[DFT-HSE06] Cs2HgPdI6 [I4/mmm]: theoretical band gap = 1.6 eV
[the Bethe-Salpeter equation (on r2SCAN's bands)] InSiH2Cl [P21/m]: Bethe-Salpeter binding energy Eb of the first singlet exciton = 0.408 eV, energy separation from S1 to the first bright excitonic state = 13 meV, total oscillator strength of the lowest bright exciton = 1.25 per nm³, first bright exciton's oscillator strength in its most strongly absorbed polarisation = 3.8 per nm³, E(S1) − E(T1) = 295.1 meV
[DFT-PBE] Li3Hg [P63/mmc]: formation energy per atom = -0.3 eV/atom
[r2SCAN+rVV10] CaMgCdBr6 [P312]: maximum phonon frequency ω_max at the Gamma point (no NAC) = 246 1/cm, position of the strongest Raman peak between 120 and 400 cm⁻¹ = 146 1/cm, differential Raman cross-section per unit volume of the most intense peak between 120 and 400 cm⁻¹ = 278.9 10⁻⁹ per cm and steradian, combined scattering efficiency of all Raman peaks from 120 to 400 cm⁻¹ (longitudinal optical phonons omitted) = 322.9 10⁻⁹ per cm and steradian, area of the strongest Raman peak at 120–400 cm⁻¹ normalized to the total area above 50 cm⁻¹ (LO phonons omitted) = 78 %
[DFT-PBEsol] Li2IrPd [R-3m]: ρ(300 K) = 6 μΩ·cm
[DFT-r2SCAN] Mg5CuHg3 [P-31m]: mean atomic volume = 19 Å³ per atom
[DFT-r2SCAN] LiGe [I41/a]: width of the photon-energy range with indefinite permittivity = 0.00 eV, chroma in the L*a*b* color space = 2, CIE L* = 77, a* (redness/greenness) = -1, CIE b* = 2, flat-surface absorptance averaged over the solar spectrum = 49 %
[DFT-r2SCAN] RbScP2O7 [R3m]: mean atomic volume = 15 Å³ per atom
[r2SCAN+rVV10] La2AcTl [P4/mmm]: decomposition energy (negative if stable) = 46 meV per atom, density of states at the Fermi level = 1.05 per eV per atom
[Pollmann-Büttner model on r2SCAN, with the ions' screening] LiInS2 [Cmmm]: direct excitonic binding energy corrected for screening by lattice polarization = 0.0858 eV, direct exciton radius including ionic screening = 12.5 Å
[DFT-HSE06] LuTiNbO6 [Imm2]: total magnetic moment per atom = 0.0 μ_B/atom
[DFT-r2SCAN] Li6NiZn2Si3 [I-4m2]: ρ = 3.43 g/cc, decomposition energy (negative if stable) = 24 meV per atom, E_coh per atom = 2.91 eV/atom, density of states at the Fermi level = 0.21 per eV per atom
[DFT-HSE06] YIO4 [P2/c]: mean atomic volume = 13 Å³ per atom
[r2SCAN, from the optical spectrum] Pt3Bi4Te2 [P31m]: intraband plasma frequency = 4.88 eV
[HSE06, on the structure from r2SCAN] NaTa(BO3)2 [R-3]: optical dielectric constant ε∞ calculated with HSE06 = 3.15
[DFT-r2SCAN] Cs4CaMg3F12 [R-3m]: total magnetic moment per atom = 0.0 μ_B/atom
[DFT-HSE06] NaNbSe2 [P63/mmc]: theoretical band gap = 1.0 eV
[r2SCAN+rVV10] CeCl2F2 [I4/mmm]: ρ = 3.02 g/cc, decomposition energy (negative if stable) = 123 meV per atom, E_coh per atom = 4.79 eV/atom
[DFT-r2SCAN] CsCaI3 [Pm-3m]: formation energy per atom = -1.8 eV/atom
[DFT-r2SCAN] Eu3MgSi2O8 [P21/c]: mean atomic volume = 14 Å³ per atom
[DFT-r2SCAN] Na2AuBi [Cmcm], temperature: 600, doping: 19: two-signed S(600 K) = 0 μV/K
[DFT-r2SCAN] cubic BaSnO3: formation energy per atom = -2.5 eV/atom
[DFT-r2SCAN] Li2MgAl [F-43m]: mean atomic volume = 18 Å³ per atom
[DFT-r2SCAN] Mg2PdSb [F-43m]: ρ = 5.86 g/cc, E_coh per atom = 2.74 eV/atom, density of states at the Fermi level = 0.594 per eV per atom
[DFT-PBEsol] BaMg3Al2 [P6/mmm]: mean atomic volume = 26 Å³ per atom
[r2SCAN+rVV10] KNaLuF5 [P-1]: total magnetic moment per atom = 0.0 μ_B/atom
[DFT-r2SCAN] K3Cu3S4 [P-6m2], wavelength: 633, thickness: 10: CIE b* = 23, chroma in the L*a*b* color space = 28, flat-surface absorptance averaged over the solar spectrum = 66 %, VLT of a 10 nm film = 92 %, width of the photon-energy range with indefinite permittivity = 0.99 eV
[DFT-r2SCAN] LiBe2AlS4 [I-4]: theoretical min. direct gap = 3.58 eV
[r2SCAN, from the optical spectrum] Au2Zn [I4/mmm]: intraband plasma frequency = 8.76 eV
[DFT-r2SCAN] In3PO4 [P1]: total magnetic moment per atom = 0.0 μ_B/atom
[DFT-r2SCAN] AsSeI [Pmn21]: formation energy per atom = -0.1 eV/atom
[r2SCAN+rVV10] Cs2KRhCl6 [Fm-3m]: total magnetic moment per atom = 0.0 μ_B/atom